DFT results

r2SCAN+rVV10 gives N adsorbed on clean Ir(100), coverage 10.2 nm⁻² (A = 1.18 nm² per surface cell) (remark: a rebuilt layer, which a real surface needn't reach; this method missed its lab check on level shifts) a work function Φ of 5.78 eV and a Φ(modified) − Φ(unmodified) of 0.04 eV.